Q: What does r2SCAN give for Hf7Ti2Tl6 in #165?
A: The largest site-resolved magnetic moment is 1.12 μ_B, the magnetic polarization J is 0.00 T, the absolute DOS spin polarization at EF is 0.00 % and the energy change from FM to the most stable non-FM ordering is -24.9 meV per magnetic atom.

Q: What does r2SCAN+U+rVV10 give for Ca2Cu(PO4)2 in #12?
A: The largest site-resolved magnetic moment is 0.72 μ_B, the magnetic polarization J is 0.00 T and the energy change from FM to the most stable non-FM ordering is -12 meV per magnetic atom.